Computed values

orthorhombic Ca2LaTaO6 (space group Pmm2, #25), at 2 GPa
functional: mBJ
calculated band gap: 4.3 eV